Simulation summary

orthorhombic BiSbO₂Br₂ (Imma, no. 74); DFT-LDA; m_e*: 0.46 mₑ